When Ca5NbO6 (C2/m) is calculated with DFT (r2SCAN), the avg. distance from Ca to its 6 NNs is 2.379 angstrom.
When SrCa3Y2O6 (Cm) is calculated with DFT (r2SCAN), the avg. distance from Ca to its 6 NNs is 2.420 angstrom and the avg. distance from Sr to its 6 NNs is 2.513 angstrom.